Computed values

RhIrIn2 [Fm-3m] was studied in DFT (r2SCAN), where its 4d orbital population per Rh atom (occupied states) equals 8.5, its rhodium 4d band centre (filled states only, Fermi level at zero) equals -2.61 eV, its 5d orbital population per Ir atom (occupied states) equals 8.2, its iridium 5d band centre (filled states only, Fermi level at zero) equals -2.85 eV, its 5s orbital population per In atom (occupied states) equals 0.9 and its indium 5s band centre (filled states only, Fermi level at zero) equals -7.28 eV.
Co2Ge3O8 [C2/m] was studied in r2SCAN+U, where its VB1–VB2 splitting in the spin channel of the VBM equals 0.00 eV.
Within r2SCAN+rVV10, Sr6As3O2 [#139] is found to have a perceptual lightness L* of 47, a redness (a*) of 0.00, a CIELAB b* of -10 and a C* of 10.
Hf2Zn2Sn [#65] was studied in DFT (r2SCAN), where its heat of formation equals -0.29 eV atom⁻¹.
MnVO3 [#63] was studied in hybrid DFT (HSE06), where its highest Mn on-site moment magnitude within atom-centered spheres equals 4.03 μB and its highest V on-site moment magnitude within atom-centered spheres equals 0.80 μB.
Zr4C2BiAs [#187] was studied in DFT (r2SCAN), where its N(EF) including spin-orbit coupling equals 0.48 per eV per atom.
AgAu2Zn6 [#12] was studied in DFT (r2SCAN), where its unscreened Drude plasma frequency ħω_p equals 7.79 eV, its lowest principal unscreened plasma frequency equals 6.79 eV, its energy of the lowest plasmon mode equals 10.22 eV, its plasmonic quality factor −ε1/ε2 at 633 nm equals 1.4, its solar-weighted absorptance of an optically thick sample equals 20 % and its VLT (10 nm film) equals 29 %.
Within DFT (r2SCAN), BaMgInGa2 [#119] is found to have a 4s orbital population per Ga atom (occupied states) of 1.3, a gallium 4s band centre (filled states only, Fermi level at zero) of -6.29 eV, a 4p orbital population per Ga atom (occupied states) of 2.8 and a gallium 4p band centre (filled states only, Fermi level at zero) of -2.21 eV.
Within DFT (r2SCAN), HfTaNb2 [#123] is found to have a PDOS(EF) of hafnium 5d orbitals per eV per atom of Hf of 1.30, a PDOS(EF) of tantalum 5d orbitals per eV per atom of Ta of 0.95 and a PDOS(EF) of niobium 4d orbitals per eV per atom of Nb of 1.39.
Pd3Al7 [Im-3m] was studied in DFT (r2SCAN), where its main component Vzz of the EFG tensor at Pd equals -5.08 ×10²¹ V/m², its EFG asymmetry (Pd) equals 0.00, its magnitude of the Pd quadrupole coupling constant equals 81.1 MHz and its frequency of the uppermost Pd NQR line equals 24.3 MHz.
Within DFT (r2SCAN), TiMn6Al6 [Imm2] is found to have a resistivity–mean free path product along the worst axis of 50.1 ×10⁻¹⁶ Ω m².
Within r2SCAN+rVV10, C13H10BrNO2 [#2] is found to have a 2p orbital population per N atom (occupied states) of 3.5, an occupied N 2p band center relative to the valence band maximum of -3.63 eV, a 4p orbital population per Br atom (occupied states) of 5.0 and an occupied Br 4p band center relative to the valence band maximum of -2.44 eV.
TbAg2O4 [#15] was studied in DFT (r2SCAN), where its total mag. moment w/o 4f contribution equals 0.00 μB per formula unit.
Within hybrid DFT (HSE06), olivine LiFeAsO4 [Pnma] is found to have a calculated Eg^dir of 2.81 eV.
Sr3Pt4Zn4 [Immm] was studied in DFT (r2SCAN), where its reflectance at 450 nm equals 47 %, its reflectance at 550 nm equals 51 %, its reflectance at 633 nm equals 54 % and its reflectance at 650 nm equals 53 %.
Within r2SCAN+rVV10, BiPaS4 [C2/m] is found to have a main component Vzz of the EFG tensor at Bi of 10.5 ×10²¹ V/m², an EFG asymmetry (Bi) of 0.06, a magnitude of the Bi quadrupole coupling constant of 107 MHz, a frequency of the uppermost Bi NQR line of 17.9 MHz, a main component Vzz of the EFG tensor at Pa of 25.4 ×10²¹ V/m² and an EFG asymmetry (Pa) of 0.04.